{"compound": "titanium disilicide", "space_group": "#70", "system": "freestanding (010) thin film (t = 1.24 nm), with a the shortest axis and c the longest, 18 atomic layers, both faces Si-terminated and cut 0.72 Å above the next Ti layer, with 4.9 F atoms/nm² adsorbed in an ordered layer on the top face, 300 K, current along [100]", "method": "RPBE on rescaled r²SCAN geometries", "remark": "not checked against measurements", "ballistic conductance per unit width for a Fermi level shift of -0.2 eV [G₀/nm]": 8.28, "ballistic conductance per unit width for a Fermi level shift of -0.1 eV [G₀/nm]": 7.87, "ballistic conductance per unit width for a Fermi level shift of +0.1 eV [G₀/nm]": 6.13, "ballistic conductance per unit width for a Fermi level shift of +0.2 eV [G₀/nm]": 5.48}
{"compound": "dimolybdenum nitride", "space_group": "#141", "system": "freestanding (001) thin film (t = 1.19 nm), 18 atomic layers, 300 K, current along the more conductive in-plane <100> axis", "method": "RPBE on rescaled r²SCAN geometries", "remark": "not checked against measurements", "ballistic conductance per unit width for a Fermi level shift of -0.2 eV [G₀/nm]": 12.0, "ballistic conductance per unit width for a Fermi level shift of -0.1 eV [G₀/nm]": 11.5, "ballistic conductance per unit width for a Fermi level shift of +0.1 eV [G₀/nm]": 10.4, "ballistic conductance per unit width for a Fermi level shift of +0.2 eV [G₀/nm]": 11.2}
{"compound": "Pt", "space_group": "Fm-3m", "system": "free-standing 1.13 nm thick (111) film, 5 atomic layers, with 7.5 Cl atoms/nm² adsorbed in an ordered layer on the top face, 300 K, current along [10-1]", "method": "PBEsol + non-self-consistent spin-orbit coupling", "remark": "not checked against measurements; the adsorbed atoms are so close that they probably repel and overlap", "ballistic electrical conductance per unit transverse length [G₀/nm]": 18.1, "ballistic conductance per unit cross-sectional area [×10¹⁵ S/m²]": 1.24, "area-normalized ballistic conductance relative to bulk": 0.703, "bulk-normalized conductivity (CRTA, same τ as bulk)": 0.465, "ballistic conductance relative to the clean film along the same crystal direction": 0.791}
{"compound": "vanadium disilicide", "space_group": "#180", "system": "freestanding (0001) thin film (t = 1.9 nm), 9 atomic layers, 300 K, current along [10-10]", "method": "RPBE on rescaled r²SCAN geometries", "remark": "not checked against measurements", "ballistic electrical conductance per unit transverse length [G₀/nm]": 7.71, "ballistic conductance per unit cross-sectional area [×10¹⁵ S/m²]": 0.311, "area-normalized ballistic conductance relative to bulk": 0.759, "bulk-normalized conductivity (CRTA, same τ as bulk)": 0.695, "relative contribution of the majority spin channel to the total ballistic conductance [%]": 49}
{"compound": "niobium metal", "space_group": "#229", "system": "freestanding (110) thin film (t = 1.17 nm), 5 atomic layers, with 6.4 F atoms/nm² adsorbed in an ordered layer on the top face, 300 K, current along [1-1-1]", "method": "PBEsol on rescaled r²SCAN geometries", "remark": "not checked against measurements", "ballistic conductance per unit width for a Fermi level shift of -0.2 eV [G₀/nm]": 18.6, "ballistic conductance per unit width for a Fermi level shift of -0.1 eV [G₀/nm]": 18.0, "ballistic conductance per unit width for a Fermi level shift of +0.1 eV [G₀/nm]": 15.8, "ballistic conductance per unit width for a Fermi level shift of +0.2 eV [G₀/nm]": 15.2}
{"compound": "W", "space_group": "Im-3m", "system": "free-standing 1.12 nm thick (110) film, 5 atomic layers, with 7 F atoms/nm² adsorbed in an ordered layer on the top face, 300 K, current along [1-1-1]", "method": "PBEsol + non-self-consistent spin-orbit coupling on rescaled r²SCAN geometries", "remark": "not checked against measurements", "ballistic electrical conductance per unit transverse length [G₀/nm]": 12.6, "ballistic conductance per unit cross-sectional area [×10¹⁵ S/m²]": 0.877, "area-normalized ballistic conductance relative to bulk": 1.01, "bulk-normalized conductivity (CRTA, same τ as bulk)": 0.707, "ballistic conductance relative to the clean film along the same crystal direction": 0.782}
{"compound": "copper dialuminide", "space_group": "#140", "system": "freestanding (101) thin film (t = 1.12 nm), 18 atomic layers, both faces Al-terminated and cut 0.34 Å above the next Cu layer, with 4.3 F atoms/nm² adsorbed in an ordered layer on the top face, 300 K, current along [010]", "method": "RPBE on rescaled r²SCAN geometries", "remark": "not checked against measurements", "ballistic conductance per unit width for a Fermi level shift of -0.2 eV [G₀/nm]": 9.27, "ballistic conductance per unit width for a Fermi level shift of -0.1 eV [G₀/nm]": 8.04, "ballistic conductance per unit width for a Fermi level shift of +0.1 eV [G₀/nm]": 7.48, "ballistic conductance per unit width for a Fermi level shift of +0.2 eV [G₀/nm]": 7.68}
{"compound": "titanium mononitride", "space_group": "#225", "system": "freestanding (100) thin film (t = 5.08 nm), 24 atomic layers, 300 K, current along [001]", "method": "r2SCAN meta-GGA", "remark": "not checked against measurements", "ballistic electrical conductance per unit transverse length [G₀/nm]": 72.6, "ballistic conductance per unit cross-sectional area [×10¹⁵ S/m²]": 1.11, "area-normalized ballistic conductance relative to bulk": 0.983, "bulk-normalized conductivity (CRTA, same τ as bulk)": 0.927}